Computed values

Crystal  System  Method  Remark  Result
freestanding ZrO$_2$ membrane with (211) faces and 5 cation layers, derived from the antipolar orthorhombic Pbca polymorph  hkl in the 10.1 × 5.3 × 5.1 Å cell setting, NH-for-O substitution at 4 per 91 Å² on each face  one-shot HSE06 on r2SCAN+rVV10 orbitals and geometries  this method missed its lab check; sensitive to the arrangement of H; the k-mesh can miss a band edge  ionisation energy (from the bulk band edge, mean of both faces) 7.29 eV
m-ZrO$_2$ (001) slab in vacuum (P21/c, 6 cation layers)  dopants in the middle layers: 1 Hf for Zr in a bare 2×1 cell of 54 Å²  r2SCAN+rVV10  not checked against measurements; the k-mesh can miss a band edge  ionisation energy (mean of both faces) 8.11 eV; electron affinity (mean of both faces) 3.83 eV; theoretical band gap (counting any surface states) 4.28 eV